Calculated properties

BLYP run on stannic oxide (SnO2) (P42/nmc) (remark: without LO-TO splitting) finished: highest zone-center phonon frequency = 643 cm⁻¹ [lab value: SnO2 (rutile, P42/mnm): highest zone-centre phonon = 777 cm⁻¹ (single crystal, B2g mode)]
GGA-PBE run on ordered Mg0.25Zn0.75O (Amm2), uniaxial [100] strain of -1% finished: hole mass (harmonic mean over directions) = 0.612 m_e
PET-OMAD-S (machine-learned potential) run on HfZrN (Pmn21) (remark: without LO-TO splitting) finished: highest zone-center phonon frequency = 516 cm⁻¹
GGA-PBEsol run on In2AlGaN4 (P3m1), uniaxial [11-20] strain of +0.8% finished: mean transverse strain = -0.220 %
GGA-PBE run on Cr4MoN5 (P-6m2) finished: calculated band gap = 0.00 eV
PET-OMAD-S (machine-learned potential) run on TiVRe (Imma) finished: volume = 15.1 Å³ per atom
r²SCAN run on thiospinel nickel cobalt sulphide finished: calculated band gap = 0.00 eV [lab value: band gap = 0 eV (spinel, metallic, no gap)]
MACE-MPA-0 (machine-learned potential) run on ZrO2 (P42/nmc), +2.4% uniaxial strain along [001] finished: lowest optical phonon at the zone centre (negative if imaginary) = -53.53 cm⁻¹